DFT results

Q: What does PBE0-D3(BJ) on r2SCAN+rVV10 geometries give for the reaction Si-H + NH3 → Si-NH2 + H2 of one molecule with one Si-H bond in silicon-rich amorphous SiN:H network in which H makes up 13% of the atoms (Si52N56H16 cell) (at one 1.49 Å bond picked for a low product, with the attacked Si bonded to 1 H, 2 N and 1 Si, and the leaving H to 1 Si) (remark: the same calculation in r2SCAN+rVV10 missed its lab check on reaction energies; the glass is a bond-switching model)?
A: The reaction energy (from the free gas and the empty glass, with the by-product removed to the gas, negative if favourable) is -0.79 eV.

Q: What does PBE0-D3(BJ) on r2SCAN+rVV10 geometries give for the reaction Si-O + H2S → Si-SH + H-O of one molecule with one Si-O bond in amorphous SiOC (9 at.% C, no H, modeled as Si42C10O64) (minimum from a search over such bonds) (remark: the same calculation in r2SCAN+rVV10 missed its lab check on reaction energies; the glass is a bond-switching model)?
A: The reaction energy (from the free gas and the empty glass, negative if favourable) is -1.10 eV.

Q: What does optB88-vdW//rev-vdW-DF2 give for the reaction CH3N* → CH2N* + H* on Sc/Si-terminated ScSi(010) (axes c < a < b) (remark: not checked against measurements)?
A: The reaction energy (each species adsorbed separately) is -0.07 eV.

Task: estimate the rev-vdW-DF2 result for the reaction Pt(CH3)2(CO)2* + O* → Pt(CH3)2(CO)* + CO2* on Pt(111) (remark: this method puts whole depositions too far uphill).
Answer: reaction energy (each species adsorbed separately) -0.40 eV

Task: estimate the optB88-vdW//rev-vdW-DF2 result for the reaction Hf(CH3)(Cp)* → Hf(CH3)* + (Cp)* on Hf/N-terminated HfN(100) (remark: this method puts whole depositions too far uphill).
Answer: reaction energy (each species adsorbed separately) 1.14 eV

Q: What does rev-vdW-DF2 give for the reaction NH3* → NH2* + H* on Rh(111) precovered with 1.9 (MeCp) per nm² (1.57 nm² cell) (remark: not checked against measurements)?
A: The reaction energy (each species adsorbed separately) is 0.08 eV.

Q: What does optB88-vdW//rev-vdW-DF2 give for dissociation of adsorbed SiFCH3 into SiCH3* and F* on Si-terminated Mo5Si3(110) (remark: not checked against measurements)?
A: The reaction energy (each species adsorbed separately) is 0.34 eV.

Task: estimate the RPBE//rev-vdW-DF2 result for CH2NH2* → CH2* + NH2* on the Ni/Si-terminated NiSi(010) surface (b < a < c) (remark: not checked against measurements).
Answer: reaction energy (each species adsorbed separately) -0.45 eV

Q: What does r2SCAN+rVV10//rev-vdW-DF2 give for the reaction Mo(cyclo[CCHCHCHCH])(Cp)* → Mo(Cp)* + cyclo[CCHCHCHCH]* on Mo/Si-terminated tetragonal MoSi2(110) (remark: this method puts whole depositions too far uphill; an adsorbate's ring lies on the surface, and has nearly left its metal)?
A: The reaction energy (each species adsorbed separately) is 0.25 eV.

Q: What does PBE0-D3(BJ) on r2SCAN+rVV10 geometries give for the reaction Ge-O + CH3OH → Ge-OCH3 + H-O of one molecule with one Ge-O bond in amorphous-phase GeO2 (attack on Ge bonded to 4 O, cleaving one typical 1.76 Å bond to O that bridges 2 Ge at 116°) (remark: the same calculation in r2SCAN+rVV10 missed its lab check on reaction energies; a learned potential made the glass)?
A: The reaction energy (from the free gas and the empty glass, negative if favourable) is 0.42 eV.

Q: What does optB88-vdW//rev-vdW-DF2 give for CO* dissociation to C* and O* on Ir(111) at a precoverage of 3.9 CO nm⁻² (surface cell area 1.03 nm²) (remark: not checked against measurements)?
A: The reaction energy (each species adsorbed separately) is 1.30 eV.

Q: What does r2SCAN+rVV10 give for the reaction O-Zr(C5H5)(NMe2)2* + H2O → O-Zr(C5H5)(NMe2)(OH)* + HNMe2 (co-reactant's ligand exchange; following O-H* + ZrCp(NMe2)3 → O-Zr(C5H5)(NMe2)2* + HNMe2; the grafted Zr is bonded to one O of the surface; one surface proton has also moved) on amorphous Ta2O5 surface with an OH density of 4.7 nm⁻² (1.27 nm² surface cell) (remark: not checked against measurements; one patch of a glass that a learned potential made; other bonds change too; the starting surface has a lower form)?
A: The reaction energy (from the separated reactants to the separated products) is -1.66 eV, the reaction energy (from the separated reactants to the adsorbed products, before desorption) is -2.36 eV and the desorption energy of the gaseous product is 0.70 eV.

Task: estimate the PBE0-D3(BJ) on r2SCAN+rVV10 geometries result for the reaction Al-O + NH3 → Al-NH2 + H-O of one molecule with one Al-O bond in amorphous-phase LaAlO3 (scission of one typical 1.79 Å bond, first shell of attacked Al: 4 O, of departing O: 2 Al + 1 La, O-centered angles involving this bond 93° and 126°) (remark: the same calculation in r2SCAN+rVV10 missed its lab check on reaction energies; a learned potential made the glass; other bonds change too; the search is unsure in glasses with a metal; the attacked bond doesn't fully break; includes a lasting rearrangement of the glass).
Answer: reaction energy (from the free gas and the empty glass, negative if favourable) 1.15 eV

Task: estimate the RPBE//rev-vdW-DF2 result for NH3* dissociation into NH2* + H* on the Mo(321) surface at an acac coverage of 1.8 nm⁻² (1.67 nm² cell, acac: acetylacetonate) (remark: not checked against measurements; the layer has a lower arrangement that the search missed).
Answer: reaction energy (each species adsorbed separately) -0.74 eV

Q: What does rev-vdW-DF2 give for CCCC(CF)O* → CCCC(C)O* + F* on η2-CuAl(001) (Al/Cu-terminated, axis convention b < c < a) (remark: not checked against measurements; the surface itself rearranges)?
A: The reaction energy (each species adsorbed separately) is -2.14 eV.

Task: estimate the HSE06-D3(BJ)//r2SCAN+rVV10 result for the reaction O-H* + Si2Cl6 → O-Si(SiCl3)Cl2* + HCl (first ligand exchange; SiCl3 = trichlorosilyl) on (0001) surface of β-Si3N4 covered with OH (6.0 nm⁻²) and NH (6.0 nm⁻²) (1.50 nm² supercell) (remark: not checked against measurements).
Answer: reaction energy (from the separated reactants to the separated products) -0.62 eV

Task: estimate the RPBE//r2SCAN+rVV10 result for the etch step (*Si)3SiCl + Br2(g) → (*Si)2SiBrCl + *SiBr (Br2 breaking the Si-Si back bond) on Si(111) terminated with one Cl per outermost Si atom (1.15 nm² surface cell) (remark: not checked against measurements; an adsorbed atom ends beneath the surface).
Answer: reaction energy (from the separated reactants to the product, at the best site found) 3.84 eV

Q: What does RPBE//rev-vdW-DF2 give for the reaction Al(CH3CH(CH2)CH3)3* → Al(CH3CH(CH2)CH3)2* + CH3CH(CH2)CH3* on Al-terminated Ni2Al3(10-11) (remark: this method puts whole depositions too far uphill)?
A: The reaction energy (each species adsorbed separately) is -1.04 eV.

Q: What does optB88-vdW//rev-vdW-DF2 give for the surface reaction COH* → CO* + H* on aluminum-terminated D023-ZrAl3(110) (remark: not checked against measurements)?
A: The reaction energy (each species adsorbed separately) is -0.94 eV.

Q: What does RPBE//r2SCAN+rVV10 give for the reaction PH2* → PH* + H* (decomposition of an adsorbed fragment; the group's H moves to a surface Si atom that is two bonds from its site) at the two atoms of one dimer (Si-PH2 and Si-H) on otherwise clean Si(001)-2×1 with one C atom in the nearest top site of the same kind that isn't bonded to the site (2.36 nm² surface cell) (remark: not checked against measurements; a bare dimer is flat rather than buckled in some state)?
A: The reaction energy is 0.39 eV and the reaction energy (to the product, at the best site found) is -0.35 eV.

Task: estimate the rev-vdW-DF2//r2SCAN+rVV10 result for the reaction GaCl3(g) + H* → GaCl2* + HCl(g) (exchange with a surface group; the molecule's Cl atom bonds to the surface group's H atom, and the rest of the molecule stays on the surface) at a surface N atom on H-covered GaN(000-1) (H on three top atoms in four, 1.05 nm² cell) (remark: not checked against measurements).
Answer: reaction energy (from the separated reactants to the separated products) -0.18 eV

Q: What does rev-vdW-DF2 give for Ta(CH3)(NH3)Cl2* decomposition to Ta(NH3)Cl2* and CH3* over the N-terminated (10-11) facet of epsilon-TaN (remark: this method puts whole depositions too far uphill)?
A: The reaction energy (each species adsorbed separately) is -0.26 eV.

Q: What does r2SCAN+rVV10//rev-vdW-DF2 give for the surface reaction SiBrCH3_ads → CH3_ads + SiBr_ads over W(110) (remark: not checked against measurements)?
A: The reaction energy (each species adsorbed separately) is -3.86 eV.

Task: estimate the r2SCAN+rVV10 result for the reaction Zr-O + NH3 → Zr-NH2 + H-O of one molecule with one Zr-O bond in amorphous Zr2Al2O7 (at one 2.17 Å bond picked as typical, with the attacked Zr bonded to 7 O, and the leaving O to 1 Al and 2 Zr at angles of 97° and 107° to the bond) (remark: this method missed its lab check on reaction energies; a learned potential made the glass; other bonds change too; the search is unsure in glasses with a metal; the attacked bond doesn't fully break).
Answer: reaction energy (from the free gas and the empty glass, negative if favourable) 2.52 eV